Simulation summary

Zn2GaPN4 (I-4) by PBEsol+U => conduction-band effective mass 0.33 m₀
orthorhombic CdBa₂S₃ (Immm, no. 71) by r²SCAN => conduction-band effective mass 0.34 m₀